Simulation summary

compound, symmetry, functional, calculated density [g/cm3], atomization energy per atom [eV/atom]
orthorhombic Li2CoSi2N5, "Cmc2_1, No. 36", DFT (r2SCAN), 3.33, 4.80